First-principles data

Q: What does r2SCAN give for hexagonal NdZnGa in P6<sub>3</sub>mc?
A: The atomic volume is 21.8 Å3/atom.

Q: What does PBEsol give for Pb3ZnSnGe4O14 in C2?
A: The atomic volume is 14.0 Å3/atom.

Q: What does PBEsol give for NiBe2 in I4/mmm?
A: The atomic volume is 8.4 Å3/atom.

Q: What does r2SCAN give for tetragonal CsRu<sub>2</sub>P<sub>2</sub> in I4/mmm?
A: The atomic volume is 23.0 Å3/atom.